Boltzmann transport with scattering in proportion to the density of states (r2SCAN's bands fitted to HSE06's, with spin-orbit coupling) gives NaH in P63/mmc (temperature: 600, bands: hse06, doping: 20) a S (n-type, 10²⁰ cm⁻³, 600 K, τ ∝ 1/DOS) of -166 μV/K and a thermoelectric power for 10²⁰ holes/cm³ at 600 K in the DOS scattering model of 340 μV/K. scattering in proportion to the density of states in r2SCAN with spin-orbit coupling predicts that arsenic(III) selenide in #166 (temperature: 600, doping: 20) has a S (n-type, 10²⁰ cm⁻³, 600 K, τ ∝ 1/DOS) of -40 μV/K and a thermoelectric power for 10²⁰ holes/cm³ at 600 K in the DOS scattering model of 57 μV/K. scattering in proportion to the density of states in r2SCAN gives stannite-type Cu2CdSiTe4 (temperature: 600, doping: 20) a S (n-type, 10²⁰ cm⁻³, 600 K, τ ∝ 1/DOS) of -61 μV/K and a thermoelectric power for 10²⁰ holes/cm³ at 600 K in the DOS scattering model of 188 μV/K. scattering in proportion to the density of states in r2SCAN with spin-orbit coupling gives UOBr4 in #87 (temperature: 600, doping: 20) a S (n-type, 10²⁰ cm⁻³, 600 K, τ ∝ 1/DOS) of -415 μV/K and a thermoelectric power for 10²⁰ holes/cm³ at 600 K in the DOS scattering model of 292 μV/K.